First-principles data

r2SCAN predicts that Nb4AsP3 (C2) (-0.75% biaxial strain in the (001) plane) has a longest distance from P to its first shell of neighbours of 2.577 Å and a strain normal to the (001) plane of 0.324 %.